We ran DFT (r2SCAN) on an O atom (bonded to 2 In and 1 Zn at 1.94 to 2.07 Å) in low-density amorphous structure of InGaZnO₄ at 5.53 grams per cubic centimetre (quenched, defect-free, sample ID 2) (remark: such values missed their lab check; a learned potential made the glass) and found that its oxygen-17 quadrupolar coupling C_Q is 5.39 MHz and its η_Q is 0.35.
When an O atom (neighbours Ga at 1.91 Å (which has 5 O), In at 2.04 Å (5 O), In at 2.19 Å (6 O); 3.23 Å from the defect) at an O vacancy holding one H (charge -1; as H on metal; the missing O was bonded to 3 In; nearest metals In at 2.1 Å, In at 2.1 Å, In at 2.2 Å, Ga at 3.3 Å and In at 3.3 Å) in non-crystalline In–Ga–Zn oxide with [In]:[Ga]:[Zn] = 2:1:2 is calculated with DFT (r2SCAN) (remark: such values missed their lab check; a learned potential made the glass; metals trap two of the electrons, and in HSE06 such forms are almost never as stable as charge +1), the oxygen-17 quadrupolar coupling C_Q is 4.87 MHz and the η_Q is 0.82.
When an O atom (bonded to 4 In; 3.91 Å from the defect) at interstitial H (charge -1; as H on metal; nearest metals In at 2.0 Å, In at 2.0 Å, In at 2.3 Å, Zn at 3.0 Å and Zn at 3.0 Å) in non-crystalline In–Ga–Zn oxide with [In]:[Ga]:[Zn] = 4:2:3 is calculated with LAK on r²SCAN geometries (remark: such values missed their lab check; a learned potential made the glass; usually not the lowest form at this charge; includes a lasting rearrangement of the glass), the oxygen-17 quadrupolar coupling C_Q is 2.10 MHz.
We ran HSE06 on r²SCAN geometries on an O atom (bonded to 2 In and 2 Zn at 1.94 to 2.15 Å) in non-crystalline In–Ga–Zn oxide with [In]:[Ga]:[Zn] = 2:2:1 (quenched, defect-free, sample ID 8) (remark: such values missed their lab check; a learned potential made the glass) and found that its oxygen-17 quadrupolar coupling C_Q is -2.81 MHz.
When an O atom (bonded to 1 Ga and 3 Zn; 2.91 Å from the defect) at an O vacancy (charge +2; the missing O was bonded to 2 Ga and 2 Zn; nearest metals Ga at 1.8 Å, Ga at 2.4 Å, Zn at 2.5 Å, Zn at 2.8 Å and Zn at 2.8 Å) in amorphous Ga-Zn oxide (Ga:Zn = 1:1) is calculated with HSE06 on r²SCAN geometries (remark: such values missed their lab check; a learned potential made the glass; includes a lasting rearrangement of the glass), the oxygen-17 quadrupolar coupling C_Q is -2.33 MHz.
When an O atom (bonded to 2 In and 2 Ga; 3.94 Å from the defect) at interstitial H (charge -1; as a hydroxyl; nearest metals In at 2.4 Å, Ga at 2.5 Å, In at 2.5 Å, In at 2.7 Å and Ga at 3.0 Å) in amorphous In-Ga mixed oxide with a molar In-to-Ga ratio of 1:1 is calculated with HSE06 on r²SCAN geometries (remark: such values missed their lab check; a learned potential made the glass; metals trap two of the electrons, and in HSE06 such forms are almost never as stable as charge +1; includes a lasting rearrangement of the glass; the sign means little, as η is near 1), the oxygen-17 quadrupolar coupling C_Q is 1.91 MHz.
We ran HSE06 on r²SCAN geometries on an O atom (bonded to 3 In and 1 Zn at 2.07 to 2.29 Å) in non-crystalline In–Ga–Zn oxide with [In]:[Ga]:[Zn] = 5:1:3 (quenched, defect-free, sample ID 2) (remark: such values missed their lab check; a learned potential made the glass) and found that its oxygen-17 quadrupolar coupling C_Q is 2.78 MHz.
When an O atom (bonded to 1 In and 3 Zn at 1.94 to 2.09 Å) in non-crystalline In–Ga–Zn oxide with [In]:[Ga]:[Zn] = 1:3:6 (quenched, defect-free, sample ID 3) is calculated with LAK on r²SCAN geometries (remark: such values missed their lab check; a learned potential made the glass), the oxygen-17 quadrupolar coupling C_Q is 2.06 MHz.
We ran LAK on r²SCAN geometries on an O atom (bonded to 1 In, 1 Ga and 1 Zn; 3.88 Å from the defect) at interstitial H (charge +1; as a hydroxyl; nearest metals Ga at 2.5 Å, Zn at 2.5 Å, Zn at 2.5 Å, Zn at 2.6 Å and Zn at 2.9 Å) in non-crystalline In–Ga–Zn oxide with [In]:[Ga]:[Zn] = 1:1:4 (remark: such values missed their lab check; a learned potential made the glass) and found that its oxygen-17 quadrupolar coupling C_Q is 4.89 MHz.
We ran HSE06 on r²SCAN geometries on an O atom (bonded to 2 Ga and 1 Zn; 2.88 Å from the defect) at interstitial H (charge -1; as a hydroxyl; nearest metals Zn at 2.4 Å, Ga at 2.5 Å, Zn at 2.5 Å, Zn at 2.5 Å and Ga at 3.0 Å) in amorphous Ga-Zn mixed oxide with a molar Ga-to-Zn ratio of 1:2 (remark: such values missed their lab check; a learned potential made the glass; metals trap two of the electrons, and in HSE06 such forms are almost never as stable as charge +1) and found that its oxygen-17 quadrupolar coupling C_Q is 5.32 MHz.
We ran HSE06 on r²SCAN geometries on an O atom (bonded to 2 Ga and 1 Zn; 3.86 Å from the defect) at interstitial H (charge +1; as a hydroxyl; nearest metals Ga at 2.4 Å, Zn at 2.5 Å, Ga at 2.9 Å, In at 3.0 Å and In at 3.0 Å) in non-crystalline In–Ga–Zn oxide with [In]:[Ga]:[Zn] = 1:3:2 (remark: such values missed their lab check; a learned potential made the glass; the sign means little, as η is near 1) and found that its oxygen-17 quadrupolar coupling C_Q is 5.42 MHz.
We ran HSE06 on r²SCAN geometries on an O atom (bonded to 3 In and 1 Zn; 2.79 Å from the defect) at an O vacancy (charge +2; the missing O was bonded to 4 In; nearest metals In at 2.3 Å, In at 2.3 Å, In at 2.3 Å, In at 2.5 Å and In at 3.3 Å) in amorphous In-Zn oxide (In:Zn = 1:1) (remark: such values missed their lab check; a learned potential made the glass; the structure isn't a minimum in HSE06; includes a lasting rearrangement of the glass) and found that its oxygen-17 quadrupolar coupling C_Q is 2.90 MHz.